| Formula | Symmetry | Functional | Result |
|---|---|---|---|
| orthorhombic NaLiTe | Pnma | r2SCAN+rVV10 | Li–Te nearest-neighbor distance 2.80 angstrom; Na–Te nearest-neighbor distance 3.13 angstrom |
| orthorhombic lithium orthoniobate | Pmn21 | r²SCAN | Nb–O nearest-neighbor distance 1.85 angstrom; Li–O nearest-neighbor distance 1.95 angstrom |
| BaCu2S2 | I4/mmm | r²SCAN | Cu–S nearest-neighbor distance 2.39 angstrom; Ba–S nearest-neighbor distance 3.27 angstrom |
| cubic AgZnCr4S8 | F-43m | r²SCAN | Zn–S nearest-neighbor distance 2.35 angstrom; Cr–S nearest-neighbor distance 2.38 angstrom; Ag–S nearest-neighbor distance 2.42 angstrom |